DFT results

crystal  symmetry  case  theory  remark  result  expt.
HfTi2MoN2  No. 5  -  rSCAN  -  D(E) averaged from about 0.4 eV below to about 0.4 eV above E_F 0.570 states/eV per atom  -
In2GaN3  No. 36  (1 0 0) facet, d_slab = 5.2 Å  DFT (PBEsol)  -  EA 4.77 eV  -
yttrium orthoaluminate  No. 74  Ti at the Y position, 1 of 8 replaced  AM05  -  theoretical width of the largest electronic gap close to E_F 3.001 eV; theoretical energy separation between the highest filled and lowest empty states 0.504 eV  -
PtNiSi2  Pmn21  (100) surface, 3.5 Å film  DFT-LDA  -  average nearest-neighbor distance 2.339 angstrom; extent of the slab's atomic coordinates along the surface normal 2.563 angstrom; closest atom–atom distance 2.339 angstrom  -
TaCrN2  No. 174  -  SevenNet-0 (machine-learned potential)  -  ΔE_f -0.59 eV/atom  -
2H-tungsten disulphide  -  ultrathin sheet, 4 layers thick  revPBE  -  theoretical lowest direct band-gap energy E_dir 1.829 eV  bulk WS2 (P63/mmc): smallest direct gap 1.98 eV (300 K, A exciton transition energy, exciton binding not added)
Ni3Cu2Al5  No. 123  (1 1 0) facet, d_slab = 6.2 Å  WC  -  electron work function 4.61 eV  -
ZnSiS3  R3m  sheet, 1 layer  PBE+D3(BJ)  -  average nearest-neighbor distance 2.307 angstrom; thickness t measured between outermost atomic centres 5.991 angstrom; unit-cell edge length a 3.442 angstrom  -
rock-salt aluminum nitride  -  -  DFT (PBEsol)  -  ⟨ε_∞⟩ 5.191  AlN (P63mc): electronic permittivity 4.6
α-SnO  P4/nmm  sheet, 1 layer  vdW-DF-C09  -  EA 2.26 eV  SnO (P4/nmm): electron affinity 3.8 eV (printed film about 4 nm thick, UPS)
Zr4C3N  No. 221  -  rSCAN  -  theoretical energy band gap 0.00 eV  -
otavite (CdCO3)  R-3c  -  GLLB-SC  -  hole eff. mass (directional harmonic avg.) 1.653 m_0  -
LaTiO3  I4/mcm  -  MACE-MPA-0 (machine-learned potential)  -  ΔE_f -3.37 eV/atom  -
CaMg2Sb2  P-3m1  (10-11) surface, 7.1 Å film  rSCAN  doubtful: it includes the strain energy of another functional's geometry  γ_surf 0.76 J/m²  -
NbSSe  No. 187  -  rVV10  doubtful  D(E) averaged from about 0.4 eV below to about 0.4 eV above E_F 0.707 states/eV per atom  -
La2NiS4  No. 139  -  MACE-MPA-0 (machine-learned potential)  -  ΔE_f -1.54 eV/atom  -